| crystal | symmetry | functional | net magnetization [μ_B/atom] |
|---|---|---|---|
| LiCuSi2B12 | Pc | r2SCAN | 0.0 |
| Ag2GeS2 | C2/m | HSE06 | 0.0 |